Computed values

LAK on r²SCAN geometries gives a Ga atom (with a share of the trapped electrons; neighbours O at 1.91, 1.93 and 1.96 Å; nearest metal Zn at 2.37 Å; 2.37 Å from the defect) at an O vacancy holding one H (charge -1; as H on metal; the missing O was bonded to 2 Ga and 1 Zn; nearest metals Zn at 1.8 Å, Ga at 1.8 Å, Ga at 2.4 Å, Ga at 3.0 Å and Ga at 3.2 Å) in amorphous gallium zinc oxide with an atomic Ga:Zn ratio of 2:1 (remark: such values missed their lab check; a learned potential made the glass; it may ionize in a larger cell; metals trap two of the electrons) a quadrupole interaction constant C_Q of the ⁷¹Ga nucleus of 17.0 MHz and an asymmetry ηQ of the quadrupole coupling tensor of 0.87.